DFT results

PBEsol on rescaled r2SCAN geometries gives the V_B–F complex in HfB2 (P6/mmm, hexagonal) (3 Hf and 4 B around the F atom, energy to form the vacancy counted, F2 gas as the F source, removed B placed in a pure B reservoir) (remark: not checked against measurements) a solution energy without ZPE correction of 3.10 eV and a dissolution energy with r2SCAN zero-point correction of 3.16 eV.
DD-r2SCAN gives O on C's site next to Sn on C's site in C (Fd-3m) (in its lowest form at each charge) a relaxation volume in charge state +1 with the Fermi level at the valence band maximum of 18.2 Å³, a defect relaxation volume in charge state +1 at EF = E_CBM of 19.1 Å³, a biaxial strain coefficient of the defect formation energy ((001) plane, tensile positive), lowest value over all orientations, charge state +1, Fermi energy at the valence-band edge of -1039 meV/%, a (dE_f/dε_∥)_max over orientations, (001) biaxial strain, tension positive, q = +1, EF = E_VBM of -777 meV/%, a lowest slope of formation energy vs. tensile strain among defect orientations, uniaxial stress along [110], charge +1, Fermi level at the valence band maximum of -613 meV/% and a max. dE_f/dε over orientations (uniaxial stress ∥ [110], tensile ε > 0, q = +1, EF = E_VBM) of -327 meV/%.
ωB97M-V//r2SCAN+rVV10 gives Si2Cl6 adsorbed on Si(111)-(1×1)-Cl with monolayer Cl termination of the top Si atoms (non-dissociative adsorption, θ = 0.87 nm⁻²) (remark: not checked against measurements) an adsorption energy, defined as E(adsorbate/surface) − E(surface) − E(free adsorbate) of -0.41 eV.
GGA-PBEsol gives magnesium-doped Hf0.25Zr0.75O2 in the polar Pca2_1 phase, Mg on 3.12% of cation sites with compensating V_O on 1.56% of O sites (fully relaxed, single Zr24Hf7MgO63 SQS) a mean strain-clamped static permittivity, electronic plus ionic of 25.3, a static dielectric constant for E ∥ a (long axis), clamped cell of 21.7, a static relative permittivity εr along the b axis at constant strain of 27.2 and a static dielectric tensor component ε33 at fixed strain, with 3 along the polar axis c of 27.0.
r2SCAN+rVV10 gives a 4-atom Nb cluster on α-cristobalite SiO2(101) at 4.9 F nm⁻² (without surface reaction) (remark: this method missed its lab check; rests on an intact structure that is metastable against reacting with the surface) a heaped or upright minus flat-lying energy difference of -0.12 eV.
rev-vdW-DF2 predicts that an ordered monolayer of C6H6O (R-OH → RO* + ½ H2, R = phenyl) on bare Cu(100) (5.26 molecules per nm², 2 per cell) (remark: this kind of calculation missed its lab check; such tilts were far too large) has an average tail tilt angle from the surface normal of 11 °.
ωB97M-V/SMD//B3LYP-D4 with no outer waters predicts that the Hg(C10H12N2O8)(H2O)²⁻ ion in water solution (distorted capped trigonal prismatic, singlet, ligand bound by 2 amine N and 4 carboxyl O; ligand, in any protonation state: ethylenediaminetetraacetate) has a minimum WBI of the Hg–O bonds to the ligand's carboxyl donor atoms of 0.05, a largest Wiberg index of the Hg–O bonds to carboxyl donor atoms of 0.14, a Wiberg bond order of the Hg–N(amine) bond of 0.13 and a Hg–OH2 Wiberg bond index of 0.06.
rev-vdW-DF2//r2SCAN+rVV10 gives the reaction Ga(CF3COO)* + Cl* + CF3COOH(g) → Ga(CF3COO)2* + HCl(g) at a top Ga atom (originally bonded to 3 N and 2 Cl) on GaN(0001) with three Cl for every four top Ga atoms (1.05 nm^2 surface supercell) (remark: not checked against measurements; a state may be metastable; the polar slab has an unscreened field) a ΔE of ligand uptake of 3.30 eV.
rev-vdW-DF2//r2SCAN+rVV10 predicts that the reaction Cr* + F* + Hhfac(g) → Cr(hfac)* + HF(g) at a top Cr atom (originally bonded to 5 F) on 5-coordinated surface site of CrF3 (01-12) (1.27 nm^2 surface supercell) (remark: not checked against measurements; its electronic state is in doubt) has a ΔE of ligand uptake of -1.24 eV.
HSE predicts that a nearest-neighbor O_As–Be_Ga pair in zinc-blende GaAs (F-43m, cubic) (charge -1, spin 1/2, about Cs symmetry, nucleus: Ga with 3 As at 2.46 Å, with the most spin) (remark: this charge is never the stable one) has an integrated spin magnetization in the atom's Voronoi volume of 0.410 electrons, a local s-channel spin population (PAW-sphere projection) of 0.117 electrons, a spin-up minus spin-down p occupation in the atom's PAW sphere of 0.195 electrons and a Nd↑ − Nd↓ in the atom's PAW sphere of -0.002 electrons.
r²SCAN predicts that the point defect Mg_Si in zircon-type ZrSiO4 (remark: this charge state isn't settled) has a shortest Mg–O bond length, q = -1 of 1.82 angstrom, a magnitude of the Mg displacement from its lattice site for defect charge -1 of 0.15 angstrom, a shortest Mg–O bond length, q = -2 of 1.84 angstrom and a magnitude of the Mg displacement from its lattice site for defect charge -2 of 0.00 angstrom.
GGA-PBEsol predicts that the band of the O-H stretch of OH bonded to two Hf and Mo (one mode per cell) at the reacting site before the step O-H* + O-MoO2Cl* → (O)2MoO2* + HCl (earlier: MoO2Cl2 binds at O-H and loses Cl as HCl) on hydroxylated (001) face of monoclinic-phase HfO2 with bridge-bonded OH at an areal density of 7.6 nm⁻² (supercell cross-section 1.1 nm²) (remark: not checked against measurements) has a surface-normal component of the infrared intensity per cell of 5.7 km/mol.
ωB97M-V//ωB97X-D3(BJ) gives electron-impact ionization of the gaseous pyridine adduct of W(CO)5 with loss of neutral pyridine, giving W(CO)5⁺ and 2 electrons (py: pyridine) (remark: not checked against measurements; far from the other functionals) a 0 K thermochemical threshold energy of 9.50 eV.
PBE0-D3(BJ)/SMD//B3LYP-D4 predicts that B–O bond breaking by HF2⁻(aq) in the B(OH)2-OSi(OH)3 cluster model of borosilicate glass (4 additional explicit water molecules, 1 M etchant, associative mechanism) (remark: this method missed its lab check) has a Gibbs free energy barrier at 25 °C (largest rise from the reactants or any preceding minimum) of 37.6 kJ mol⁻¹ and a log10 of the per-bond transition state theory rate in s⁻¹ at 25 °C in 1 M etchant of 6.2.
HSE06 + one-dimensional multiphonon theory gives the point defect Bi_Y in cubic Y2O3 (6-fold O-coordinated Y site, mean distance 2.28 Å, total magnetic moment 1 μB for q = -3 and 0 μB for q = -4) (remark: one charge is never the lowest (negative U); it has rearranged away from the named sites; the same atoms are lower as another defect; the repulsion is overstated; such values missed their lab check badly, and real capture can be far faster) a σn (direct multiphonon, 300 K, q = -3) of 6.6e-24 cm², a σn (direct multiphonon, 450 K, q = -3) of 6.3e-23 cm², a Cn (300 K, direct multiphonon capture, defect charge q = -3 before capture) of 1.1e-16 cm³/s and an activation energy of the electron capture cross-section near 300 K, charge state -3 of 0.16 eV.
HSE06 ΔSCF gives a Hf atom (bonded to 6 O at 1.94 to 2.68 Å; 3.2 Å from the defect's centre; 4.7 Å into the amorphous HfO2 from the interface) at an O vacancy (charge 0; 5.5 Å into the amorphous HfO2 from the interface) in a stack of amorphous HfO2 on amorphous In3GaZn2O8 (remark: atoms' shifts narrowly missed their lab check; one small model of the interface; the frozen core made Hf's shifts 21% too large in test molecules) an EB − ⟨EB⟩ for Hf 4f (average taken inside the amorphous HfO2 without the defect) of -0.54 eV.